WC gives As at the O position ($\mathrm{As_{O}}$) (next to 1 Ti) in K2NiF4-type Sr$_{2}$TiO$_{4}$ (1 out of 20) a total spin moment m$_{s}$ of the cell of 1 μ_B and a maximum local spin moment of 0.634 μ_B.
WC predicts that Ti substituting for Lu in zircon-type LuVO4 (space group I41/amd) (1 in 6) has a total spin moment m$_{s}$ of the cell of 1 μ_B and a maximum local spin moment of 0.729 μ_B.
r2SCAN meta-GGA gives I at the Te position ($\mathrm{I_{Te}}$) (site 6 of 7) in Mo$_{3}$VSeTe$_{7}$ (space group P3m1) (1 out of 21) a total spin moment m$_{s}$ of the cell of 3.993 μ_B and a maximum local spin moment of 1.568 μ_B.
r²SCAN+rVV10 gives Ir substituting for Hf in 1T-HfS2 (space group P-3m1) (1 in 9) a total spin moment m$_{s}$ of the cell of 1 μ_B and a maximum local spin moment of 0.334 μ_B.